{"formula": "Ba-Rh-Sn compound BaRh3Sn2", "sg": "P6/mmm", "xc": "DFT (PBEsol)", "atomic volume [Å3/atom]": 20.5}